{"compound": "surface reaction WOCl4_ad → WCl4_ad + O_ad on Si-terminated WSi2(112) (tetragonal phase) in the presence of 5.6 coadsorbed I per nm²", "system": "supercell area of 1.24 nm²", "method": "rev-vdW-DF2", "remark": "this method missed its lab check on clean surfaces' barriers; the layer has a lower arrangement that the search missed; the barrier may be too high, as the path starts above the reactants' lowest state; the surface itself rearranges; the layer rearranges into a higher form than its reference, and a lower one may exist; may include a further rebuilding of the surface", "energy of the transition state relative to the gas-phase reactant [eV]": 0.59}
{"compound": "bare C54-phase TiSi2(001)", "system": "surface Si atom (bonded to Si and 4 Ti, and to Mo of the adsorbate; 0.1 Å below the adsorbate-free surface's top heavy atom; one of 2 alike) beside intact adsorbed MoCl5, 0.64 nm⁻² coverage", "method": "r2SCAN ΔSCF on r2SCAN+rVV10 geometries", "remark": "its lab check passed, but had no case like this; the thin slab distorts; the surface is metastable, as it has a lower form; at best metastable, as a reacted form is lower", "core-level Si 2p3/2 binding energy (from the Fermi level, calibrated to one measured line) [eV]": 99.19, "core-level Si 2p3/2 binding-energy shift (relative to the substrate's own line) [eV]": 0.21, "initial-state part of the Si 2p3/2 shift (relative to the substrate's own line) [eV]": 0.20, "final-state (screening) part of the Si 2p3/2 shift (relative to the substrate's own line) [eV]": 0.01}
{"compound": "clean Cu(111) surface after addition of 9.1 O/nm²", "system": "recoil ejection of O from the surface, one trajectory with 6.88 eV imparted along the outward normal to the topmost atom, O, held to the surface by 3 O-Cu bonds, 0.66 nm² surface cell at 0 K", "method": "r2SCAN molecular dynamics", "gain in potential energy (at 6.1 fs) [eV]": 1.40, "gain in potential energy (at 13.59 fs) [eV]": 3.90, "gain in potential energy (at 24.32 fs) [eV]": 5.14, "gain in potential energy (at 35.96 fs) [eV]": 5.59, "gain in potential energy (at 53.2 fs) [eV]": 5.87}
{"compound": "In_6 cluster on α-cristobalite SiO2(101) (2.4 OSiMe3/nm², 2.4 OH/nm²)", "system": "lowest total energy among the structures sampled, no cluster-surface reaction", "method": "HSE06+D3(BJ)//r2SCAN+rVV10", "remark": "the same calculation in r2SCAN+rVV10 missed its lab check; may include a change of the surface itself; includes a change of depth between the clusters", "energy to split into adsorbed clusters of 4 and 2 atoms [eV]": 1.94}
{"compound": "SiH2I2* dissociation to SiHI2* + H* on the Ru/Si termination of CsCl-type RuSi(110), I-precovered at 5.1 nm⁻²", "system": "supercell area of 0.97 nm²", "method": "rev-vdW-DF2", "remark": "not checked against measurements; the layer rearranges into a higher form than its reference, and a lower one may exist", "reaction energy (each species adsorbed separately) [eV]": -0.04}
{"compound": "CH3CHCH–H bond-breaking step CH3CHCH2* → CH3CHCH* + H* on Al-terminated D023-ZrAl3(110)", "method": "harmonic transition-state theory on optB88-vdW//rev-vdW-DF2", "remark": "the same calculation in rev-vdW-DF2 missed its lab check on barriers", "log10 of the forward rate constant in s⁻¹ (200 °C)": 0.8, "log10 of the forward rate constant in s⁻¹ (300 °C)": 3.0, "log10 of the forward rate constant in s⁻¹ (400 °C)": 4.5, "log10 of the backward rate constant in s⁻¹ (300 °C, per site at unit coverages)": 2.8, "log10 of the reaction probability per collision from the gas (300 °C)": -5.9}
{"compound": "amorphous ternary oxide containing indium and gallium in a mole ratio of 1 to 2", "system": "Ga atom (bonded to 4 O; 3.31 Å from the defect) at an O vacancy holding one H (charge -1; as H on metal; the missing O was bonded to 1 In and 2 Ga; nearest metals Ga at 1.5 Å, In at 1.6 Å, Ga at 2.3 Å, Ga at 3.3 Å and In at 3.4 Å)", "method": "r2SCAN", "remark": "such values missed their lab check; a learned potential made the glass; metals trap two of the electrons, and in HSE06 such forms are almost never as stable as charge +1", "quadrupole coupling C_Q of ⁷¹Ga [MHz]": 14.8, "field-gradient asymmetry η": 0.59}
{"compound": "amorphous phase of In-Ga-Zn-O with 4:1:1 cation stoichiometry", "system": "O atom (of a hydroxyl; neighbours Ga at 1.93 Å (which has 5 O), In at 2.25 Å (6 O); H at 0.971 Å; 0.97 Å from the defect) at interstitial H (charge +1; as a hydroxyl; nearest metals Ga at 2.3 Å, Ga at 2.6 Å, In at 2.7 Å, Zn at 3.2 Å and In at 3.2 Å)", "method": "r2SCAN", "remark": "such values missed their lab check; a learned potential made the glass; the sign means little, as η is near 1", "quadrupole coupling C_Q of ¹⁷O [MHz]": -6.23, "field-gradient asymmetry η": 0.99}